DFT results

ordered GaP0.75As0.25 (P3m1, #156)
functional: r2SCAN
calculated electronic band gap: 1.39 eV
experimental value: GaP0.75As0.25 (alloy, F-43m): band gap = 2.12 eV (300 K, indirect, single-crystal epitaxial film, optical measurement)

GaPbIO6 (P312)
functional: HSE06
calculated electronic band gap: 3.07 eV

ZnAl2O4 spinel (Fd-3m, #227), -1.5% uniaxial strain along [110]
functional: WC
calculated electronic band gap: 4.03 eV

In3Al3P5As (Cm, #8)
functional: r²SCAN+D4
calculated electronic band gap: 1.88 eV